Relaxed structures from a DFT study of the As vacancy at the Ga core of the Lomer edge dislocation in GaAs (F-43m)

They can include metastable forms and reference structures, such as a clean host or a free molecule. Learned potentials proposed many of the starting structures, and made any amorphous part.

The defect in the dipole's cell (As279Ga280, charge +3), relaxed in r2SCAN:
559
Lattice="19.9079 -20.1493 -2.0116 19.9108 20.1493 1.9971 0 0 16.0337" pbc="T T T"
As 10.56 -5.382 -0.058
As 6.741 -5.266 -0.064
Ga 11.911 -1.197 -0.088
Ga 5.548 -0.819 -0.052
Ga 19.956 -18.001 -0.007
As 22.053 -16.563 -0.008
As 18.078 -16.512 -0.008
Ga 24.436 -12.277 -0.009
Ga 20.442 -12.248 -0.007
Ga 16.548 -12.145 -0.005
Ga 12.637 -11.995 -0.006
As 26.511 -10.876 -0.01
As 18.529 -10.753 -0.006
As 22.454 -10.812 -0.009
As 10.615 -10.694 -0.008
As 14.635 -10.682 -0.004
Ga 8.616 -6.761 -0.003
Ga 12.602 -6.69 -0.006
Ga 16.487 -6.556 0.005
Ga 20.364 -6.478 -0.006
Ga 24.375 -6.466 -0.009
Ga 28.466 -6.373 -0.01
Ga 32.581 -6.374 -0.011
As 14.473 -5.205 0.002
As 18.342 -5.034 -0.006
As 22.309 -5.026 -0.007
As 26.352 -4.974 -0.01
As 34.696 -4.974 -0.012
As 30.525 -4.853 -0.012
Ga 15.7 -0.811 -0.019
Ga 1.546 -0.74 -0.007
Ga 19.696 -0.744 -0.009
Ga 23.728 -0.703 -0.009
Ga 37.328 -0.7 -0.014
Ga 27.82 -0.625 -0.01
Ga 33.236 -0.624 -0.012
As 19.563 -19.404 1.994
Ga 18.295 -15.096 1.997
Ga 22.263 -15.136 1.996
As 20.331 -13.672 1.996
As 24.351 -13.735 1.994
As 16.477 -13.521 1.998
Ga 10.625 -9.37 2
Ga 18.531 -9.362 1.998
Ga 22.456 -9.366 1.995
Ga 26.5 -9.385 1.994
Ga 30.523 -9.39 1.994
Ga 14.629 -9.34 1.999
As 8.599 -8.07 2.001
As 12.612 -8.022 1.999
As 16.57 -7.932 1.998
As 20.467 -7.9 1.997
As 24.461 -7.926 1.995
As 28.51 -7.869 1.994
Ga 10.81 -4.258 2
Ga 6.56 -4.12 2.002
Ga 14.305 -3.838 1.999
Ga 18.121 -3.63 1.997
Ga 22.111 -3.598 1.996
Ga 26.214 -3.521 1.994
Ga 34.84 -3.522 1.992
Ga 30.525 -3.364 1.993
As 12.259 -2.437 2
As 5.246 -2.176 2.002
As 16.041 -2.2 1.998
As 20.011 -2.15 1.997
As 24.043 -2.121 1.996
As 37.018 -2.119 1.99
As 28.22 -2.027 1.994
As 32.837 -2.026 1.992
Ga 13.051 1.942 1.999
Ga 8.243 1.977 2.001
Ga 4.069 2.111 2.003
Ga 17.182 2.105 1.997
Ga 21.191 2.142 1.996
Ga 25.129 2.198 1.996
Ga 35.929 2.203 1.99
Ga 28.796 2.674 1.993
Ga 32.263 2.676 1.992
As 10.631 3.139 2
As 6.259 3.476 2.002
As 14.994 3.482 1.999
As 19.098 3.588 1.997
As 23.068 3.632 1.996
As 26.771 3.924 1.993
As 34.286 3.928 1.992
As 30.529 4.272 1.992
Ga 8.603 7.74 2.001
Ga 12.629 7.734 2
Ga 16.704 7.868 1.998
Ga 20.695 7.892 1.997
Ga 24.587 7.987 1.993
Ga 28.509 8.15 1.994
As 10.617 9.255 2
As 14.629 9.27 1.999
As 18.686 9.334 1.998
As 22.608 9.387 1.994
As 26.498 9.449 1.99
Ga 24.607 13.546 1.984
Ga 16.76 13.678 2
Ga 20.761 13.661 1.999
As 18.827 15.122 1.997
As 22.789 15.107 1.99
Ga 19.953 -18.003 4.001
As 22.05 -16.564 3.997
As 18.077 -16.513 3.999
Ga 24.436 -12.278 3.999
Ga 20.442 -12.248 4
Ga 16.548 -12.146 4.001
Ga 12.637 -11.995 4.005
As 26.51 -10.876 3.998
As 18.529 -10.753 4.001
As 22.454 -10.813 3.998
As 10.615 -10.694 4.009
As 14.635 -10.682 4.001
Ga 8.617 -6.761 4.005
Ga 12.602 -6.69 4.005
Ga 16.487 -6.557 3.992
Ga 20.365 -6.478 3.999
Ga 24.375 -6.467 3.998
Ga 28.466 -6.373 3.998
Ga 32.581 -6.374 3.996
As 14.473 -5.205 3.997
As 18.342 -5.035 4.001
As 22.309 -5.027 4
As 26.352 -4.974 3.998
As 34.696 -4.974 3.996
As 30.525 -4.853 3.998
Ga 15.699 -0.811 4.015
Ga 1.546 -0.741 4.014
Ga 19.696 -0.744 4.003
Ga 23.728 -0.702 4
Ga 37.328 -0.7 3.995
Ga 27.82 -0.625 3.998
Ga 33.236 -0.624 3.996
As 7.726 0.545 3.977
As 13.518 0.571 4.006
As 3.688 0.699 4.002
As 17.563 0.704 4.002
As 21.586 0.743 3.999
As 25.622 0.812 3.999
As 35.435 0.816 3.993
As 29.286 1.338 3.998
As 31.772 1.34 3.996
Ga 10.617 4.669 4.014
Ga 6.415 4.929 4.005
Ga 14.828 4.924 4.006
Ga 18.881 5.009 4.002
Ga 22.847 5.043 4.001
Ga 26.678 5.292 3.998
Ga 34.377 5.297 3.996
Ga 30.529 5.566 3.997
As 8.585 6.232 4.006
As 12.652 6.227 4.005
As 16.794 6.416 4.003
As 20.813 6.473 4.001
As 24.663 6.619 3.999
As 28.516 6.824 3.998
As 32.538 6.828 3.996
Ga 14.636 10.759 4.004
Ga 18.677 10.775 4.002
Ga 22.596 10.772 4
Ga 26.492 10.774 3.999
As 16.677 12.219 4.003
As 20.667 12.242 4.001
As 24.561 12.201 3.999
As 12.63 12.279 4.004
Ga 19.035 16.546 4.002
Ga 23.017 16.498 4
As 21.149 18.004 4
As 10.56 -5.381 4.058
As 6.741 -5.267 4.067
Ga 11.911 -1.198 4.088
Ga 5.549 -0.82 4.057
Ga 9.524 -0.947 4.392
As 19.552 -19.399 6.006
Ga 18.294 -15.096 6.004
Ga 22.261 -15.137 6.002
As 20.33 -13.672 6.002
As 24.351 -13.737 6
As 16.476 -13.52 6.005
Ga 10.618 -9.358 6.012
Ga 18.528 -9.357 6.001
Ga 22.456 -9.367 6.003
Ga 26.5 -9.385 6.002
Ga 30.523 -9.39 6.002
Ga 14.629 -9.336 6.001
As 8.602 -8.048 6.028
As 12.612 -8.021 6.011
As 16.568 -7.924 5.999
As 20.468 -7.9 6.004
As 24.461 -7.926 6.002
As 28.51 -7.869 6.002
Ga 14.417 -3.869 6.019
Ga 6.799 -3.84 6.046
Ga 18.173 -3.628 6.009
Ga 22.135 -3.599 6.005
Ga 26.222 -3.52 6.003
Ga 34.826 -3.52 6.001
Ga 30.524 -3.36 6.002
As 8.782 -2.526 6.048
As 12.459 -2.522 6.044
As 5.089 -2.203 6.036
As 16.122 -2.209 6.011
As 20.052 -2.147 6.006
As 24.059 -2.119 6.004
As 36.99 -2.116 5.999
As 28.224 -2.025 6.002
As 32.828 -2.024 6
Ga 8.207 1.948 6.037
Ga 13.053 1.937 6.026
Ga 4.06 2.104 6.015
Ga 17.182 2.104 6.01
Ga 21.191 2.141 6.005
Ga 25.129 2.197 6.004
Ga 35.927 2.202 5.998
Ga 28.796 2.674 6.002
Ga 32.262 2.676 6.001
As 10.62 3.127 6.013
As 6.249 3.473 6.003
As 14.994 3.48 6.01
As 19.098 3.586 6.006
As 23.068 3.631 6.005
As 26.771 3.923 6.003
As 34.285 3.928 6
As 30.528 4.272 6.002
Ga 8.602 7.739 6.012
Ga 12.63 7.734 6.011
Ga 16.705 7.868 6.008
Ga 20.696 7.892 6.005
Ga 24.587 7.987 6.005
Ga 28.509 8.15 6.003
As 10.617 9.255 6.009
As 14.63 9.27 6.008
As 18.687 9.334 6.007
As 22.609 9.387 6.005
As 26.498 9.449 6.008
Ga 24.606 13.545 6.015
Ga 16.76 13.678 6.006
Ga 20.761 13.661 6.004
As 18.827 15.122 6.006
As 22.789 15.107 6.01
Ga 10.629 -4.013 6.055
Ga 19.948 -17.998 8.01
As 22.042 -16.556 8.009
As 18.072 -16.508 8.01
Ga 24.438 -12.282 8.007
Ga 20.442 -12.248 8.007
Ga 16.547 -12.143 8.008
Ga 12.636 -11.989 8.013
As 26.51 -10.877 8.006
As 18.53 -10.751 8.006
As 22.455 -10.815 8.007
As 10.616 -10.687 8.018
As 14.635 -10.677 8.008
Ga 8.63 -6.685 8.018
Ga 12.61 -6.681 8.017
Ga 16.51 -6.569 8.013
Ga 20.376 -6.48 8.009
Ga 24.381 -6.468 8.007
Ga 28.468 -6.373 8.006
Ga 32.579 -6.373 8.005
As 10.616 -5.379 8.023
As 6.727 -5.231 8.021
As 14.51 -5.229 8.017
As 18.361 -5.04 8.011
As 22.32 -5.029 8.009
As 26.357 -4.974 8.007
As 34.692 -4.974 8.005
As 30.525 -4.852 8.006
Ga 11.848 -1.212 8.037
Ga 5.546 -0.798 8.035
Ga 15.694 -0.816 8.016
Ga 1.531 -0.738 8.02
Ga 19.7 -0.744 8.011
Ga 23.731 -0.703 8.008
Ga 37.32 -0.699 8.004
Ga 27.821 -0.625 8.007
Ga 33.232 -0.623 8.005
As 7.749 0.544 8.022
As 13.494 0.543 8.017
As 3.671 0.707 8.02
As 17.562 0.701 8.011
As 21.589 0.744 8.009
As 25.624 0.812 8.009
As 35.43 0.818 8.003
As 29.285 1.339 8.006
As 31.771 1.341 8.005
Ga 10.617 4.662 8.02
Ga 6.414 4.924 8.015
Ga 14.829 4.924 8.015
Ga 18.882 5.009 8.01
Ga 22.847 5.043 8.01
Ga 26.679 5.293 8.007
Ga 34.377 5.298 8.004
Ga 30.528 5.568 8.006
As 8.584 6.228 8.013
As 12.652 6.225 8.013
As 16.795 6.416 8.012
As 20.813 6.473 8.01
As 24.664 6.619 8.01
As 28.516 6.825 8.009
As 32.538 6.828 8.007
Ga 14.637 10.761 8.012
Ga 18.68 10.778 8.01
Ga 22.598 10.775 8.01
Ga 26.505 10.786 8.013
As 16.678 12.221 8.011
As 20.67 12.246 8.011
As 24.563 12.198 8.022
As 12.63 12.28 8.012
Ga 22.952 16.516 8.02
Ga 19.001 16.55 8.012
As 21.084 18.006 8.011
Ga 9.414 -1.198 8.055
As 19.552 -19.399 10.014
Ga 18.293 -15.093 10.015
Ga 22.259 -15.134 10.015
As 20.328 -13.668 10.015
As 24.35 -13.736 10.015
As 16.475 -13.515 10.016
Ga 18.537 -9.365 10.014
Ga 22.461 -9.368 10.012
Ga 26.502 -9.386 10.01
Ga 30.524 -9.39 10.009
Ga 10.618 -9.341 10.017
Ga 14.634 -9.339 10.015
As 8.604 -8.027 10.018
As 12.626 -8.024 10.016
As 16.581 -7.937 10.015
As 20.474 -7.903 10.013
As 24.464 -7.927 10.011
As 28.511 -7.87 10.01
Ga 10.623 -4.031 10.017
Ga 6.832 -3.854 10.018
Ga 14.406 -3.859 10.016
Ga 18.174 -3.629 10.014
Ga 22.137 -3.599 10.013
Ga 26.224 -3.521 10.011
Ga 34.825 -3.52 10.009
Ga 30.524 -3.36 10.01
As 8.794 -2.522 10.018
As 12.447 -2.519 10.017
As 5.112 -2.21 10.02
As 16.123 -2.211 10.015
As 20.055 -2.149 10.014
As 24.061 -2.119 10.012
As 36.989 -2.117 10.007
As 28.225 -2.025 10.011
As 32.827 -2.024 10.009
Ga 8.199 1.947 10.019
Ga 13.051 1.933 10.016
Ga 4.053 2.117 10.021
Ga 17.182 2.105 10.014
Ga 21.192 2.142 10.013
Ga 25.13 2.198 10.013
Ga 35.925 2.204 10.007
Ga 28.795 2.675 10.011
Ga 32.262 2.677 10.01
As 10.619 3.125 10.017
As 6.245 3.479 10.019
As 14.994 3.478 10.016
As 19.099 3.587 10.014
As 23.068 3.631 10.014
As 26.771 3.924 10.011
As 34.284 3.93 10.009
As 30.528 4.272 10.01
Ga 8.601 7.737 10.017
Ga 12.63 7.734 10.016
Ga 16.706 7.87 10.015
Ga 20.697 7.894 10.014
Ga 24.59 7.992 10.014
Ga 28.511 8.155 10.013
As 10.617 9.254 10.017
As 14.63 9.271 10.016
As 18.688 9.336 10.015
As 22.61 9.389 10.015
As 26.501 9.454 10.018
Ga 24.633 13.582 10.016
Ga 16.757 13.679 10.016
Ga 20.761 13.666 10.016
As 18.82 15.121 10.015
As 22.779 15.106 10.019
Ga 19.953 -18.001 12.018
As 22.049 -16.562 12.02
As 18.076 -16.51 12.019
Ga 24.436 -12.277 12.017
Ga 20.441 -12.246 12.021
Ga 16.547 -12.141 12.022
Ga 12.636 -11.989 12.02
As 26.511 -10.875 12.015
As 22.454 -10.811 12.018
As 10.616 -10.687 12.016
As 14.635 -10.676 12.023
As 18.529 -10.75 12.023
Ga 8.63 -6.685 12.018
Ga 12.61 -6.681 12.016
Ga 16.51 -6.569 12.018
Ga 20.376 -6.48 12.017
Ga 24.381 -6.468 12.015
Ga 28.468 -6.373 12.014
Ga 32.579 -6.374 12.013
As 10.616 -5.379 12.012
As 6.727 -5.231 12.016
As 14.51 -5.229 12.015
As 18.361 -5.04 12.017
As 22.32 -5.029 12.017
As 26.357 -4.974 12.015
As 34.692 -4.974 12.013
As 30.525 -4.852 12.014
Ga 9.415 -1.198 11.98
Ga 11.848 -1.212 11.997
Ga 5.545 -0.798 12.004
Ga 15.694 -0.816 12.013
Ga 1.531 -0.738 12.021
Ga 19.7 -0.744 12.017
Ga 23.731 -0.703 12.016
Ga 37.32 -0.699 12.011
Ga 27.821 -0.625 12.015
Ga 33.232 -0.623 12.013
As 7.749 0.543 12.015
As 13.494 0.543 12.015
As 3.671 0.707 12.021
As 17.562 0.701 12.017
As 21.588 0.744 12.017
As 25.624 0.812 12.017
As 35.43 0.818 12.012
As 29.285 1.339 12.015
As 31.771 1.342 12.014
Ga 10.617 4.663 12.014
Ga 6.413 4.925 12.022
Ga 14.83 4.925 12.017
Ga 18.882 5.009 12.018
Ga 22.847 5.043 12.018
Ga 26.679 5.293 12.016
Ga 34.378 5.3 12.014
Ga 30.53 5.569 12.014
As 8.584 6.229 12.022
As 12.652 6.226 12.02
As 16.795 6.417 12.019
As 20.814 6.474 12.018
As 24.664 6.619 12.016
As 28.517 6.825 12.015
As 32.539 6.83 12.014
Ga 14.637 10.761 12.02
Ga 18.68 10.778 12.019
Ga 22.605 10.784 12.017
Ga 26.509 10.804 12.016
As 16.676 12.22 12.02
As 20.667 12.244 12.018
As 24.564 12.211 12.016
As 12.63 12.28 12.021
Ga 22.966 16.526 12.017
Ga 19.002 16.551 12.019
As 21.086 18.004 12.018
As 19.563 -19.403 14.024
Ga 18.295 -15.095 14.023
Ga 22.263 -15.135 14.022
As 20.331 -13.671 14.023
As 24.351 -13.734 14.021
As 16.477 -13.519 14.025
Ga 10.618 -9.357 14.022
Ga 18.527 -9.356 14.028
Ga 22.456 -9.365 14.022
Ga 26.5 -9.384 14.02
Ga 30.524 -9.389 14.018
Ga 14.629 -9.335 14.03
As 8.601 -8.048 14.008
As 12.612 -8.021 14.021
As 16.568 -7.923 14.031
As 20.467 -7.899 14.023
As 24.461 -7.926 14.021
As 28.51 -7.869 14.019
Ga 10.629 -4.013 13.979
Ga 14.417 -3.869 14.013
Ga 6.8 -3.839 13.991
Ga 18.173 -3.629 14.019
Ga 22.135 -3.599 14.02
Ga 26.222 -3.52 14.019
Ga 34.826 -3.521 14.017
Ga 30.524 -3.36 14.018
As 8.783 -2.525 13.987
As 12.459 -2.522 13.99
As 5.089 -2.203 14.003
As 16.122 -2.209 14.018
As 20.052 -2.148 14.021
As 24.059 -2.119 14.021
As 36.99 -2.117 14.016
As 28.224 -2.025 14.02
As 32.828 -2.024 14.018
Ga 8.206 1.948 14
Ga 13.053 1.937 14.005
Ga 4.059 2.105 14.026
Ga 17.181 2.104 14.019
Ga 21.191 2.141 14.021
Ga 25.129 2.197 14.022
Ga 35.927 2.203 14.016
Ga 28.796 2.674 14.019
Ga 32.263 2.676 14.018
As 10.62 3.127 14.022
As 6.248 3.474 14.034
As 14.994 3.481 14.022
As 19.098 3.587 14.022
As 23.068 3.63 14.022
As 26.771 3.923 14.02
As 34.285 3.928 14.018
As 30.529 4.272 14.018
Ga 8.602 7.739 14.024
Ga 12.63 7.735 14.023
Ga 16.706 7.869 14.023
Ga 20.697 7.895 14.022
Ga 24.59 7.993 14.018
Ga 28.511 8.156 14.018
As 10.617 9.255 14.025
As 14.63 9.271 14.024
As 18.687 9.335 14.024
As 22.61 9.389 14.018
As 26.501 9.454 14.014
Ga 24.633 13.582 14.016
Ga 16.757 13.679 14.024
Ga 20.761 13.666 14.02
As 18.82 15.12 14.022
As 22.779 15.106 14.016
Ga 9.526 -0.947 15.643
As 13.519 0.572 16.025
As 3.687 0.7 16.039
As 17.564 0.705 16.027
As 21.586 0.743 16.027
As 25.622 0.811 16.026
As 35.436 0.816 16.021
As 29.286 1.338 16.023
As 31.773 1.34 16.022
Ga 10.617 4.669 16.02
Ga 6.415 4.93 16.032
Ga 14.828 4.924 16.025
Ga 18.882 5.009 16.026
Ga 22.847 5.044 16.025
Ga 26.679 5.293 16.023
Ga 34.377 5.299 16.021
Ga 30.529 5.568 16.022
As 8.585 6.232 16.03
As 12.652 6.227 16.028
As 16.794 6.416 16.027
As 20.813 6.474 16.026
As 24.664 6.619 16.022
As 28.516 6.826 16.021
As 32.538 6.829 16.02
Ga 14.637 10.761 16.029
Ga 18.68 10.778 16.028
Ga 22.598 10.775 16.024
Ga 26.505 10.786 16.019
As 16.677 12.221 16.028
As 20.669 12.246 16.025
As 24.563 12.199 16.01
As 12.63 12.28 16.029
Ga 22.952 16.516 16.015
Ga 19.001 16.55 16.025
As 21.084 18.005 16.024
As 7.727 0.544 16.06
